Q: What does AM05 give for tetragonal Hf3FeRh2 in P4/mmm (remark: doubtful)?
A: The net magnetic moment μ is 0.13 μB/atom.

Q: What does r²SCAN give for orthorhombic Cu2NiSiSe4 in Pmn21?
A: The net magnetic moment μ is 0.21 μB/atom.

Task: estimate the SevenNet-l3i5+D3(BJ) (machine-learned potential) result for triclinic C24H15F6O8SbS8 in P-1.
Answer: average volume per atom 11.8 Å^3/atom

Task: estimate the HSE result for monoclinic TiMnTe4 in C2/m (at a pressure of 8 GPa).
Answer: calculated E_g 0.00 eV

Task: estimate the r²SCAN+rVV10 result for NbSnS2Se2 in C2/m (+1.5% shear strain between [010] and [001]).
Answer: D(E) averaged from about 0.2 eV below to about 0.2 eV above E_F 0.416 states/eV per atom

Q: What does HSE give for tetragonal Re3Pt12Cu in P4/mmm (+4.5% shear deformation between [001] and [100])?
A: The calculated E_g is 0.00 eV.

Task: estimate the HSEsol result for tetragonal AgCuBi in I4/mmm.
Answer: D(E) averaged from about 0.2 eV below to about 0.2 eV above E_F 0.364 states/eV per atom

Q: What does DSH give for orthorhombic Li2HgGeS2Se2 in Fmm2 (+2% equibiaxial strain in (001), other strain components zero)?
A: The calculated direct gap E_g,dir is 2.515 eV.